Simulation summary

When the reaction HCHO* → HCO* + H* on Mo(110) precovered with 2.7 CH2CHCH2 per nm² (1.12 nm² cell) is calculated with harmonic transition-state theory on RPBE//rev-vdW-DF2 (remark: any barrier to entering the layer is left out), the log10(sr) at 300 °C, with sr the reactive sticking coefficient without blocking by the layer is 0.0.